Interstitial H in Re2Ir2B5 (P63/mmc) was studied in r2SCAN, where its binding energy of one added H atom equals -0.84 eV, its volume that one added H atom takes up equals 2.9 Å³ and its change of the cell's net moment with one H atom added equals 0.00 μB.

H at an interstitial site (Hᵢ) in Ni₂ScSi₂ (I4/mmm, #139) was studied in r2SCAN, where its binding energy of one added H atom equals -0.43 eV, its volume that one added H atom takes up equals 1.9 Å³ and its change of the cell's net moment with one H atom added equals 0.00 μB.

H at an interstitial site (Hᵢ) in LaB₆ (lanthanum hexaboride) (Pm3̄m, #221) was studied in PBEsol, where its binding energy of one added H atom equals -1.29 eV, its volume that one added H atom takes up equals 2.9 Å³ and its change of the cell's net moment with one H atom added equals 0.00 μB.

Within r2SCAN, H at an interstitial site (Hᵢ) in CoGa₅Gd (P4/mmm, #123) is found to have a binding energy of one added H atom of -0.56 eV, a volume that one added H atom takes up of 3.4 Å³ and a change of the cell's net moment with one H atom added of 0.04 μB.